First-principles data

amorphous HfO$_2$ with 6.7 F atoms/nm², F atom (bonded to 2 Hf of the surface) of reacted F2 (split into 2 × F (on Hf)), coverage 0.84 per nm²; HSE06 ΔSCF on r2SCAN+rVV10 geometries (remark: not checked against measurements; one small patch, and a learned potential made the glass; the surface is metastable, as it has a lower form; other products may be lower); F 1s binding energy shift relative to F bonded to F in gas-phase F$_2$ -6.70 eV